Simulation summary

We ran DFT (r2SCAN) on orthorhombic Ni3CuGe2 (space group Imma) and found that its abs. cross section per particle volume (small sphere in water, 400–700 nm) is 20 μm²/μm³ and its abs. cross section per particle volume (small sphere in water, 700–1350 nm) is 6.8 μm²/μm³.

We ran DFT (r2SCAN) on orthorhombic SrAl2 (space group Imma) and found that its abs. cross section per particle volume (small sphere in water, 400–700 nm) is 10 μm²/μm³ and its abs. cross section per particle volume (small sphere in water, 700–1350 nm) is 3.7 μm²/μm³.

We ran DFT (r2SCAN) on tetragonal Y2CuZn (space group P4/mmm) and found that its abs. cross section per particle volume (small sphere in water, 400–700 nm) is 21 μm²/μm³ and its abs. cross section per particle volume (small sphere in water, 700–1350 nm) is 8.8 μm²/μm³.

We ran DFT (r2SCAN) on orthorhombic SrLaPd2 (space group Amm2) and found that its abs. cross section per particle volume (small sphere in water, 400–700 nm) is 19 μm²/μm³ and its abs. cross section per particle volume (small sphere in water, 700–1350 nm) is 7.9 μm²/μm³.

When hexagonal KPt6AgB2 (space group P6/mmm) is calculated with DFT (r2SCAN), the abs. cross section per particle volume (small sphere in water, 400–700 nm) is 20 μm²/μm³ and the abs. cross section per particle volume (small sphere in water, 700–1350 nm) is 3.8 μm²/μm³.

We ran DFT (r2SCAN) on monoclinic KBaAu2H6 (space group C2/c) and found that its abs. cross section per particle volume (small sphere in water, 400–700 nm) is 10 μm²/μm³ and its abs. cross section per particle volume (small sphere in water, 700–1350 nm) is 20 μm²/μm³.

When Nb5Mo4Co (space group P4/mmm) is calculated with DFT (r2SCAN), the abs. cross section per particle volume (small sphere in water, 400–700 nm) is 11 μm²/μm³ and the abs. cross section per particle volume (small sphere in water, 700–1350 nm) is 3.7 μm²/μm³.

We ran DFT (r2SCAN) on tetragonal La2MgSn (space group P4/mmm) and found that its abs. cross section per particle volume (small sphere in water, 400–700 nm) is 18 μm²/μm³ and its abs. cross section per particle volume (small sphere in water, 700–1350 nm) is 5.7 μm²/μm³.

We ran DFT (r2SCAN) on tetragonal Ca4Pt (space group I4_1/amd) and found that its abs. cross section per particle volume (small sphere in water, 400–700 nm) is 62 μm²/μm³ and its abs. cross section per particle volume (small sphere in water, 700–1350 nm) is 5.6 μm²/μm³.

We ran DFT (r2SCAN) on monoclinic Sc2Fe2In (space group C2/m) and found that its abs. cross section per particle volume (small sphere in water, 400–700 nm) is 15 μm²/μm³ and its abs. cross section per particle volume (small sphere in water, 700–1350 nm) is 5.2 μm²/μm³.

When tetragonal BaSr3Pt (space group I4mm) is calculated with r²SCAN+rVV10, the abs. cross section per particle volume (small sphere in water, 400–700 nm) is 48 μm²/μm³ and the abs. cross section per particle volume (small sphere in water, 700–1350 nm) is 7.3 μm²/μm³.

We ran DFT (r2SCAN) on hexagonal BaSr (space group P-6m2) and found that its abs. cross section per particle volume (small sphere in water, 400–700 nm) is 49 μm²/μm³ and its abs. cross section per particle volume (small sphere in water, 700–1350 nm) is 9.6 μm²/μm³.